Crystal; Space group; Method; Density of states within about 0.4 eV of the Fermi level [states/eV per atom]
Mn6O; P-31m; PBEsol; 1.154